DFT results

We ran r²SCAN+rVV10 on a Fm-3m Au (100)/P42/mnm MnO2 (100) junction and found that its shortest nearest-neighbour distance across the interface is 2.20 angstrom and its interface dipole potential is -2.03 eV.
When La2Th2O7 in R-3m is calculated with HSE06, the calculated band gap is 5.59 eV.
When TiN(001) on ZrSiO4(100) (zircon structure) is calculated with r²SCAN+rVV10 with HSE06 band edges, the n-type Schottky barrier height is 1.18 eV.
We ran r²SCAN+rVV10 on a Fm-3m Co2FeAl (100)/Cmcm Sr3Sn2O7 (100) junction and found that its shortest nearest-neighbour distance across the interface is 2.01 angstrom and its interface dipole potential is 2.84 eV.